DFT results

We ran DFT (LDA) on trigonal ordered Hg0.5Zn0.5S (space group P3m1) (under biaxial strain of -3% in the (0001) plane) and found that its energy relative to the unstrained cell is 14.17 meV/atom and its mean in-plane stress, positive in tension is -3.484 GPa.
We ran MACE-MPA-0 (machine-learned potential) on Cd2SnZnO4 (space group Pmm2) and found that its volume is 16.6 Å³ per atom.
When trigonal TiNbCSn (space group P3m1) (under an applied pressure of 0.5 GPa) is calculated with DFT-PBE (remark: doubtful), the density of states within about 0.2 eV of the Fermi level is 0.719 states/eV per atom.
We ran DFT-PBEsol on trigonal Cu6SeS5 (space group P3m1) and found that its volume is 16.8 Å³ per atom.
When a sheet of InGaS2 (on the lattice of InGaSe2) is calculated with DFT-PBEsol, the calculated band gap is 1.19 eV.
We ran DFT-r2SCAN on orthorhombic Hf2Zr3Ti3Si8 (space group Pmm2) (under an applied pressure of 3 GPa) and found that its volume is 16.4 Å³ per atom.
We ran DFT (LDA) on Ga2AlPAs2 (space group P3m1) (+1.5% biaxial strain in the (11-20) plane) and found that its calculated smallest direct gap is 0.780 eV.
When orthorhombic ordered Hf0.375Ti0.625N (space group Pmmm) (under uniaxial strain of -0.8% in the [100] direction) is calculated with DFT-PBE, the lattice constant a is 4.344 Å, the lattice constant b is 4.390 Å, the lattice constant c is 8.786 Å, the density is 8.790 g/cm³, the mean distance to the nearest neighbour is 2.154 Å and the shortest distance from Hf to its first shell of neighbours is 2.166 Å.